{"formula": "low-density non-crystalline InGaZnO4 (mass density 5.24 g/cm³)", "case": "Ga atom (neighbours O at 1.82, 1.88 and 1.89 Å; H at 1.63 Å; nearest metal Zn at 3.16 Å; 1.63 Å from the defect) at an O vacancy holding one H (charge +1; as H on metal; the missing O was bonded to 2 Ga and 1 Zn; nearest metals Ga at 1.7 Å, Zn at 1.8 Å, Ga at 2.8 Å, Zn at 3.4 Å and Ga at 3.7 Å)", "xc": "r²SCAN", "remark": "not checked against measurements; a learned potential made the glass; the structure isn't a minimum in HSE06; includes a lasting rearrangement of the glass; without the cell's charged background, about 0.2 eV higher per unit of positive charge; with the core hole its sign may differ", "initial-state gallium 1s core-electron binding energy minus its mean value in the film without defects [eV]": 0.38, "Ga 1s binding energy shift without final-state effects, relative to the same atom in the absence of the defect [eV]": 0.52}